Crystal & Space group & Method & Remark & Energy of mixing from ScGaN2 and ScAlN2 in the R-3m structure [meV/atom] \\
\hline
Sc3Al2GaN6 & C2/m & r²SCAN0 & doubtful: it includes the strain energy of another functional's geometry & 3.663 \\